Calculated properties

silicon dangling bond bonded to three N with As substituted for the silicon atom, near the interface of Si3N4 on the polar faces of Al0.25Ga0.75N, amorphous Si3N4 on Al0.25Ga0.75N(000-1) (N face), interface no. 2, 5.1 Å from the interface into the Si3N4 by DFT-HSE06 (remark: one site in one model; not checked against measurements) -> passivation reaction energy (negative if exothermic) exchanging atoms with grey As and Si (Fermi level at mid-gap of Al0.25Ga0.75N) 0.90 eV